A Zn atom (bonded to 4 O; 2.99 Å from the defect) at an O vacancy holding one H (charge -1; as H on metal; the missing O was bonded to 2 In and 1 Ga; nearest metals Zn at 1.7 Å, In at 2.0 Å, In at 2.5 Å, Zn at 3.0 Å and Ga at 3.5 Å) in a-InGaZnO₄ obtained at a quenching rate of 270 K ps⁻¹ was studied in LAK on r²SCAN geometries (remark: such values missed their lab check; a learned potential made the glass; it may ionize in a larger cell; metals trap two of the electrons, and in HSE06 such forms are almost never as stable as charge +1), where its quadrupole coupling C_Q of ⁶⁷Zn equals 23.7 MHz.